Simulation summary

HfNbMn4 (P63mc), (11-22) surface by DFT-r2SCAN -> surface energy 2.17 J/m2
Zr₇N₈(001) slab (Cmcm) by DFT-r2SCAN -> surface energy 1.54 J/m2
Mo₂MnB₄(017) slab (Immm) by DFT-r2SCAN -> surface energy 2.49 J/m2
TaNbO₄(010) slab (P2₁) by DFT-r2SCAN -> surface energy 1.35 J/m2
Ni₁₂Al₁₁Si(022̄1) slab (P3), non-spin-polarized by DFT-r2SCAN -> surface energy 2.25 J/m2
MnCo (Imma), (112) surface by DFT-r2SCAN -> surface energy 2.18 J/m2
HgCdSi₂P₄(110) slab (I4̄) by r2SCAN+rVV10 -> surface energy 0.91 J/m2
Zr₆Pb₃C₂O(101̄0) slab (P6₃/mcm) by DFT-r2SCAN -> surface energy 1.38 J/m2
Li₅MgMn₂N₃S(110) slab (Pc) by DFT-r2SCAN -> surface energy 0.94 J/m2
MnIrBe₂(110) slab (Fm3̄m) by DFT-r2SCAN -> surface energy 2.26 J/m2
PdGeF6 (Fm-3m), (211) surface by DFT-r2SCAN (remark: may be polar) -> surface energy 0.70 J/m2
A15 Nb3Ga (Pm-3n), (310) surface by DFT-r2SCAN -> surface energy 2.17 J/m2
BiInO₂(202̄1) slab (P6₃/mmc) by r2SCAN+rVV10 -> surface energy 1.02 J/m2
Mn11W3N14 (C2), (101) surface by DFT-r2SCAN -> surface energy 1.92 J/m2
tetragonal CsN₃(102) slab by DFT-r2SCAN -> surface energy 0.16 J/m2
FeN(100) slab (P4₂/mnm) by DFT-r2SCAN -> surface energy 1.28 J/m2
K8Ag2MoS8 (C2), (110) surface by DFT-r2SCAN (remark: may be polar) -> surface energy 0.23 J/m2
Gd2NF3 (Ibam), (110) surface by DFT-r2SCAN -> surface energy 0.58 J/m2
CuAl2O4 (I41/amd), (103) surface by DFT-r2SCAN (remark: may be polar) -> surface energy 1.58 J/m2
HfNbMn3Al (P63mc), (10-13) surface by DFT-r2SCAN -> surface energy 2.26 J/m2
Co₂Pt(011̄1) slab (P3̄m1) by DFT-r2SCAN -> surface energy 1.75 J/m2
Hf₃TaGaSi(111̄) slab (C2) by DFT-r2SCAN -> surface energy 2.29 J/m2
Ta₄Mn₅CoAl₂(011) slab (Amm2) by DFT-r2SCAN -> surface energy 2.54 J/m2
Zr3Os3BeSi2 (P-62m), (10-12) surface by DFT-r2SCAN -> surface energy 2.81 J/m2